bromine pentafluoride in I4, no. 79 by diffusion Monte Carlo on cohesion (with LDA's fixed nodes, against r2SCAN+rVV10) -> diffusion Monte Carlo correction to the cohesive energy -0.30 eV atom⁻¹
intermetallic LiSc₂Al in Fm3̄m, no. 225 by GGA-PBE -> mean atomic volume 20.1 A^3/atom
rubidium lead chromium bromide (Rb₂PbCrBr₆) in P1̄, no. 2 by r2SCAN+rVV10 -> calculated band gap 1.43 eV
Ac2NiCoO6 in C2/m by r2SCAN+U -> formation energy -2.53 eV atom⁻¹
Mn2F7 in P21 by r2SCAN+U -> mean atomic volume 11.7 A^3/atom
intermetallic MnBe₂ in Fd3̄m, no. 227 by GGA-PBE -> net spin moment 0.00 μ_B/atom
Cs2ZnSiO4 in Imm2 by r2SCANh -> mean atomic volume 21.4 A^3/atom
CsK2BeCl5 in I4/mcm by r2SCAN+rVV10 -> density 2.71 g cm⁻³, energy of cohesion 3.63 eV atom⁻¹
PdSnF8 in C2 by r²SCAN -> net spin moment 0.00 μ_B/atom
C1 N4 Ti2 in P3̄m1, no. 164 by r²SCAN -> net spin moment 0.00 μ_B/atom
mercury in P6/mmm, no. 191 by r²SCAN -> density 12.31 g cm⁻³, signed distance to the hull of all other phases (positive above) -4 meV atom⁻¹, energy of cohesion 0.47 eV atom⁻¹, N(E_F) 0.152 per eV per atom; vs lab value: Hg (solid, R-3m): density 14.19 g/cm³, cohesive energy 0.67 eV per atom (0 K)
radium actinium bismuth oxide (Ra₂AcBiO₆) in Fm3̄m, no. 225 by r2SCANh -> calculated direct band gap 3.85 eV, density 8.95 g cm⁻³, signed distance to the hull of all other phases (positive above) 15 meV atom⁻¹
intermetallic IrPtCu₂Zn₄ in P4/mmm, no. 123 by r²SCAN -> K_0 172 GPa
potassium gold rhodium chloride (K₂AuRhCl₆) in Fm3̄m, no. 225 by HSE -> calculated direct band gap 1.70 eV
CaLaMn2Si2 in P4mm by r²SCAN -> formation energy -0.55 eV atom⁻¹
ruthenium monoboride in P6₃/mmc, no. 194 by r²SCAN -> density 9.17 g cm⁻³, signed distance to the hull of all other phases (positive above) 69 meV atom⁻¹, energy of cohesion 6.53 eV atom⁻¹, N(E_F) 0.24 per eV per atom